First-principles data

Nb6InSb (#200) / r2SCAN / real part of the dielectric function at 633 nm 0.77
PuRh2 (#227) / r2SCAN / real part of the dielectric function at 633 nm -9.1 / imaginary dielectric function ε_2(633 nm) 29
Sc2HfN2 (R-3m) / r2SCAN / real part of the dielectric function at 633 nm -3.1 / imaginary dielectric function ε_2(633 nm) 12
Cr3B4 (#71) / r2SCAN / real part of the dielectric function at 633 nm 0.72
Co21B6Sb2 (#225) / r2SCAN / real part of the dielectric function at 633 nm -1.1
LaSbSe (#129) / r2SCAN+rVV10 / real part of the dielectric function at 633 nm 2.8
Ni5GaAl4 (#123) / r2SCAN / real part of the dielectric function at 633 nm 1.6
TaW (#129) / r2SCAN / real part of the dielectric function at 633 nm -0.21
Fe6GaSi (P4/mmm) / r2SCAN / real part of the dielectric function at 633 nm -0.13
BaEu2CoO5 (#71) / r2SCAN+U / real part of the dielectric function at 633 nm 4.2 / imaginary dielectric function ε_2(633 nm) 0.63
UMo13P9 (#187) / r2SCAN / real part of the dielectric function at 633 nm 0.50
Fe12CoGe3 (#221) / r2SCAN / real part of the dielectric function at 633 nm -0.68
BaAlF6 (#166) / r2SCAN / real part of the dielectric function at 633 nm 1.0
Fe4CoSiB2 (I4/mcm) / r2SCAN / real part of the dielectric function at 633 nm 1.9
W2Co21B6 (#225) / r2SCAN / real part of the dielectric function at 633 nm -0.97